Computed values

| crystal | symmetry | case | expt. | method | remark | result |
|---|---|---|---|---|---|---|
| Ga7P3As2Sb2 | P1 | neutral missing Sb atom (V_Sb) (site 1 of 2), 28-atom cell | - | HSE06 | - | calculated widest gap near the Fermi level 0.227 eV; calculated gap between filled and empty levels 0.000 eV |
| geikielite (MgTiO3) | R-3 | Te substituting for Mg, 1 in 8 | undoped MgTiO3 (geikielite, R-3): band gap = 3.7 eV | HSE06 | - | calculated widest gap near the Fermi level 2.374 eV; calculated gap between filled and empty levels 0.225 eV; net spin moment of the cell 2 μB; largest spin moment on one atom 0.408 μB |
| Ag2SnSe3 | Fdd2 | - | Ag2SnSe3 (phase not stated): band gap = 0.81 eV (293 K, photoelectric gap, photoconductivity) | HSE06 | - | calculated widest gap near the Fermi level 0.379 eV; calculated gap between filled and empty levels 0.293 eV |
| Rb2ScAgF6 | R-3 | neutral Sc-on-Ag antisite, 40-atom cell | - | HSE06 | doubtful: the moment doesn't fit the electron count, so bands are partly filled on this k-mesh | calculated widest gap near the Fermi level 4.239 eV; calculated gap between filled and empty levels 0.000 eV; net spin moment of the cell 1 μB; largest spin moment on one atom 0.691 μB |
| Ru3Te8 | R-3 | - | - | HSE06 | - | calculated widest gap near the Fermi level 0.203 eV; calculated gap between filled and empty levels 0.000 eV |
| ScY3O6 | R-3 | Hf substituting for Y (Hf_Y), 1 in 12 | - | PBEsol | - | calculated widest gap near the Fermi level 3.802 eV; calculated gap between filled and empty levels 0.269 eV |
| angelellite (Fe4As2O11) | P-1 | - | - | r2SCAN | not the ground state | calculated widest gap near the Fermi level 0.469 eV; calculated gap between filled and empty levels 0.469 eV |
| PdMnO4 | C2/m | neutral Pd on the Mn site (Pd_Mn), 36-atom cell | - | RS-DDH | not the ground state | calculated widest gap near the Fermi level 2.234 eV; calculated gap between filled and empty levels 2.234 eV; net spin moment of the cell 15 μB; largest spin moment on one atom 2.770 μB |
| NbAsO5 | P4/n | Ta substituting for Nb, 1 in 8 | - | HISS | doubtful: the cell isn't fully relaxed | calculated widest gap near the Fermi level 6.236 eV; calculated gap between filled and empty levels 6.236 eV |
| LaGaSe2 | Pm | Te substituting for Se (next to 1 Ga), 4.17% Te | - | HSE06 | - | calculated widest gap near the Fermi level 0.953 eV; calculated gap between filled and empty levels 0.953 eV |
| γ-MoCuO4 | P-1 | Cr substituting for Cu (Cr_Cu) (site 2 of 3), 1 in 6 | - | HSE06 | doubtful: the cell isn't fully relaxed | calculated widest gap near the Fermi level 1.546 eV; calculated gap between filled and empty levels 1.546 eV; net spin moment of the cell 7 μB; largest spin moment on one atom 2.536 μB |
| CrCsTe2 | R3m | neutral missing Cs atom (V_Cs), 28-atom cell | - | HSE06 | - | calculated widest gap near the Fermi level 0.779 eV; calculated gap between filled and empty levels 0.000 eV; net spin moment of the cell 20 μB; largest spin moment on one atom 3.467 μB |
| Zn6SSe5 | Pmm2 | neutral missing Se atom (V_Se) (site 1 of 3), 24-atom cell | - | RS-DDH | - | calculated widest gap near the Fermi level 2.104 eV; calculated gap between filled and empty levels 2.104 eV |
| KLaSiSe4 | P21 | - | - | sX-LDA | - | calculated widest gap near the Fermi level 2.691 eV; calculated gap between filled and empty levels 2.691 eV |
| AgLaSrSTe2 | Cmcm | - | - | vdW-DF | - | calculated widest gap near the Fermi level 1.150 eV; calculated gap between filled and empty levels 1.150 eV |
| Al7NAs6 | R3 | - | - | HSE06 | - | calculated widest gap near the Fermi level 2.056 eV; calculated gap between filled and empty levels 2.056 eV |